DFT results

LAK on r2SCAN geometries gives a Ga atom (bonded to 4 O; 2.37 Å from the defect) at interstitial H (charge -1; as a hydroxyl; nearest metals Ga at 2.4 Å, Ga at 2.5 Å, Ga at 2.6 Å, Ga at 3.0 Å and In at 3.1 Å) in amorphous multicomponent oxide with In, Ga and Zn cations in a mole ratio of 1:4:1 (remark: such values missed their lab check; a learned potential made the glass; metals trap two of the electrons, and in HSE06 such forms are almost never as stable as charge +1) a quadrupole coupling C_Q of ⁷¹Ga of 9.0 MHz.

r2SCAN on HSE06 geometries gives a Ca–W defect pair (Ca<sub>Hf</sub>–W<sub>Hf</sub>) in monoclinic hafnia (P2<sub>1</sub>/c, #14) (charge -2, spin 1, about C1 symmetry, nucleus: O with 1 W at 1.97 Å, 1 Hf at 2.00 Å and 1 Ca at 2.34 Å, 1.97 Å from the atom with the most spin) a quadrupole coupling eQVzz/h of ¹⁷O of -2.64 MHz and a net spin on the atom (in its Voronoi cell) of 0.071 electrons.